compound	case	method	remark	C_Q(⁶⁷Zn) [MHz]
non-crystalline InGaZnO4	Zn atom (bonded to 4 O; 3.64 Å from the defect) at an O vacancy holding one H (charge -1; as H on metal; the missing O was bonded to 2 Ga and 1 Zn; nearest metals Zn at 1.6 Å, Ga at 1.8 Å, Ga at 1.9 Å, Zn at 3.2 Å and In at 3.3 Å)	LAK on r²SCAN geometries	such values missed their lab check; a learned potential made the glass; it may ionize in a larger cell; metals trap two of the electrons, and in HSE06 such forms are almost never as stable as charge +1; the sign means little, as η is near 1	17.2